Calculated properties

Task: estimate the ωB97M-V/SMD//B3LYP-D4 with 12 explicit outer waters result for the binding of NO3⁻ to [Au(NO3)(H2O)] in water to give [Au(NO3)2]⁻ and H2O (ligand, in any protonation state: nitrate) (remark: this method missed its lab check; the method's mean absolute error on like measurements is 2.5 log units).
Answer: log10 of the binding constant at 25 °C -3.2 and standard Gibbs energy of reaction at 25 °C 18.1 kJ/mol

Task: estimate the PBE0-D3(BJ)/SMD//B3LYP-D4 with 12 explicit outer waters result for the aqueous equilibrium [Ce(H2O)9]⁴⁺ + C2H4O7P2⁴⁻ ⇌ [Ce(C2H5O7P2)(OH)(H2O)4] + 4 H2O (ligand, in any protonation state: 1-hydroxyethane-1,1-diphosphonate) (remark: the same calculation in ωB97M-V/SMD missed its lab check; the method's mean absolute error on like measurements is 3.3 log units).
Answer: log10 of the binding constant at 25 °C 35.9

Q: What does PBE0-D3(BJ)/SMD//B3LYP-D4 with 12 explicit outer waters give for the aqueous equilibrium [Ce(H2O)9]⁴⁺ + C5H7O2⁻ ⇌ [Ce(C5H7O2)(H2O)6]³⁺ + 3 H2O (ligand, in any protonation state: acetylacetonate) (remark: the same calculation in ωB97M-V/SMD missed its lab check; the method's mean absolute error on like measurements is 3.3 log units)?
A: The log10 of the binding constant at 25 °C is 18.6.

Q: What does DLPNO-CCSD(T)/CBS//B3LYP-D4 plus ωB97M-V/SMD solvation with no outer waters give for the aqueous equilibrium [Au(C3H4N2)(H2O)]⁺ + C3H4N2 ⇌ [Au(C3H4N2)2]⁺ + H2O (ligand, in any protonation state: imidazole) (remark: the same calculation in ωB97M-V/SMD missed its lab check; the method's mean absolute error on like measurements is 9.5 log units)?
A: The log10 of the binding constant at 25 °C is 12.3.

Q: What does ωB97M-V/SMD//B3LYP-D4 with 12 explicit outer waters plus a DLPNO-CCSD(T) correction found without them give for [Rh(H2O)6]^3+ + NH2OH <=> [Rh(NH2OH)(H2O)5]^3+ + H2O (aqueous) (ligand, in any protonation state: hydroxylamine) (remark: the same calculation in ωB97M-V/SMD missed its lab check; the method's mean absolute error on like measurements is 2.3 log units)?
A: The log10 of the binding constant at 25 °C is 10.0.

Task: estimate the PBE0-D3(BJ)/SMD//B3LYP-D4 with 12 explicit outer waters result for the reaction [V(H2O)6]³⁺ + SO4²⁻ ⇌ [V(SO4)(H2O)5]⁺ + H2O in aqueous solution (ligand, in any protonation state: sulfate) (remark: the same calculation in ωB97M-V/SMD missed its lab check; the method's mean absolute error on like measurements is 3.3 log units).
Answer: log10 of the binding constant at 25 °C 7.0

Q: What does r²SCAN-D4/SMD//B3LYP-D4 with no outer waters give for the aqueous equilibrium [Sc(H2O)7]³⁺ + Cl⁻ ⇌ [ScCl(H2O)5]²⁺ + 2 H2O (remark: the same calculation in ωB97M-V/SMD missed its lab check; the method's mean absolute error on like measurements is 10.1 log units)?
A: The log10 of the binding constant at 25 °C is 10.2.

Task: estimate the LC-ωPBE-D3(BJ)/SMD//B3LYP-D4 with no outer waters result for the complexation of [Y(H2O)8]³⁺ by C2H4O7P2⁴⁻ in aqueous solution, forming [Y(C2H4O7P2)(H2O)4]⁻ and releasing 4 H2O (ligand, in any protonation state: 1-hydroxyethane-1,1-diphosphonate) (remark: the same calculation in ωB97M-V/SMD missed its lab check; the method's mean absolute error on like measurements is 10.4 log units).
Answer: log10 of the binding constant at 25 °C 37.0

Q: What does r²SCAN-D4/SMD//B3LYP-D4 with 12 explicit outer waters give for the aqueous-phase ligand substitution [Co(H2O)6]²⁺ + C7H5N2⁻ → [Co(C7H6N2)(OH)(H2O)3]⁺ + 2 H2O (ligand, in any protonation state: benzimidazole) (remark: the same calculation in ωB97M-V/SMD missed its lab check; the method's mean absolute error on like measurements is 2.9 log units)?
A: The log10 of the binding constant at 25 °C is 8.3.

Task: estimate the ωB97M-V/SMD//B3LYP-D4 with no outer waters result for the aqueous equilibrium [Sn(CH3N5)(OH)(H2O)2]⁺ + CH2N5⁻ ⇌ [Sn(CH2N5)(CH3N5)(OH)] + 2 H2O (ligand, in any protonation state: 5-aminotetrazolate) (remark: this method missed its lab check; the method's mean absolute error on like measurements is 9.3 log units).
Answer: log10 of the binding constant at 25 °C 5.8 and standard Gibbs energy of reaction at 25 °C -33.3 kJ/mol

Q: What does ωB97M-V/SMD//B3LYP-D4 with 12 explicit outer waters give for [Ge(H2O)4]²⁺ + C6H4O2²⁻ = [Ge(C6H4O2)(H2O)] + 3 H2O (aqueous) (ligand, in any protonation state: catecholate) (remark: this method missed its lab check; the method's mean absolute error on like measurements is 2.5 log units)?
A: The log10 of the binding constant at 25 °C is 28.7 and the standard Gibbs energy of reaction at 25 °C is -164.1 kJ/mol.

Q: What does ωB97M-V/C-PCM//B3LYP-D4 with no outer waters give for [Fe(C3H4N2)(H2O)5]²⁺ + C3H4N2 ⇌ [Fe(C3H4N2)2(H2O)4]²⁺ + H2O in water (ligand, in any protonation state: pyrazole) (remark: the same calculation in ωB97M-V/SMD missed its lab check)?
A: The log10 of the binding constant at 25 °C is 0.2.

Q: What does PBE0-D3(BJ)/SMD//B3LYP-D4 with no outer waters give for [Ni(C3H4N2)2(H2O)4]²⁺ + C3H4N2 ⇌ [Ni(C3H4N2)3(H2O)3]²⁺ + H2O in water (ligand, in any protonation state: imidazole) (remark: the same calculation in ωB97M-V/SMD missed its lab check; the method's mean absolute error on like measurements is 10.0 log units)?
A: The log10 of the binding constant at 25 °C is 2.1.

Task: estimate the ωB97M-V/SMD//B3LYP-D4 with 12 explicit outer waters plus a DLPNO-CCSD(T) correction found without them result for the aqueous equilibrium [Ru(C2O4)(H2O)4] + C2O4²⁻ ⇌ [Ru(C2O4)2(H2O)2]²⁻ + 2 H2O (ligand, in any protonation state: oxalate) (remark: the same calculation in ωB97M-V/SMD missed its lab check; the method's mean absolute error on like measurements is 2.3 log units).
Answer: log10 of the binding constant at 25 °C 5.5

Task: estimate the PBE0-D3(BJ)/SMD//B3LYP-D4 with 12 explicit outer waters result for the aqueous equilibrium [Cu(C2H4NO2)2(H2O)2] + C2H4NO2⁻ ⇌ [Cu(C2H4NO2)3]⁻ + 2 H2O (ligand, in any protonation state: glycinate) (remark: the same calculation in ωB97M-V/SMD missed its lab check; the method's mean absolute error on like measurements is 3.3 log units).
Answer: log10 of the binding constant at 25 °C 1.7

Task: estimate the DLPNO-CCSD(T)/CBS//B3LYP-D4 plus ωB97M-V/SMD solvation with no outer waters result for the aqueous equilibrium [Sn(C2O4)(H2O)2] + C2O4²⁻ ⇌ [Sn(C2O4)2]²⁻ + 2 H2O (ligand, in any protonation state: oxalate) (remark: the same calculation in ωB97M-V/SMD missed its lab check; the method's mean absolute error on like measurements is 9.5 log units).
Answer: log10 of the binding constant at 25 °C 13.7